trigonal MgYAlPb₂ (No. 156) / LDA+U / DOS within ~0.2 eV of EF: 0.219 states/eV per atom
tetragonal MgYZr₂C (No. 123) / PET-OMAD-S (machine-learned potential) / average volume per atom: 20.3 Å³/atom
Cd2HgSSe2 (P3m1) / MACE-MPA-0 (machine-learned potential) / ΔHf: -0.48 eV per atom
rhombohedral NiAuCu₂ (No. 160) / BLYP / DOS within ~0.2 eV of EF: 0.642 states/eV per atom / average band velocity magnitude at EF: 4.709 10⁵ m/s / spin polarisation of the electronic states near the Fermi level: -26.77 % / largest atomic spin magnetic moment: 0.222 μ_B
cubic ScNi₄Cu (No. 216), P = 6 GPa / GGA-PBEsol / DOS within ~0.2 eV of EF: 1.004 states/eV per atom
trigonal Hg₂PdCu₃ (No. 164) / HSE (remark: without LO-TO splitting) / highest-frequency Γ mode without LO–TO splitting: 171 cm⁻¹
rhombohedral Hg₅SSeTe₃ (No. 160), uniaxial [0001] strain of -1% / SevenNet-l3i5 (machine-learned potential) / average volume per atom: 33.6 Å³/atom
wurtzite InP, uniaxial [11̄00] strain of +1% / MACE-MPA-0 (machine-learned potential) / ΔE vs. the undeformed cell: 0.608 meV atom⁻¹ / longitudinal stress in uniaxial tension (+) or compression (−): 0.732 GPa